Simulation summary

- SrHg3F8 (space group Pm-3m): HSE06 (remark: doubtful: it includes the strain energy of another functional's geometry) alloy formation enthalpy from the Fm-3m parent compounds SrF2 and HgF2 4.904 meV per atom